Mg at the Σ3 (112)[1-10] symmetric tilt grain boundary (coherent twin) in bcc W, substituting for W, 2.71 solute atoms per nm²; r2SCAN; closest Mg-W approach: 2.73 angstrom; Bader charge qB of the Mg impurity: 1.58 e; GB expansion along the plane normal, referenced to the clean GB: 0.00 angstrom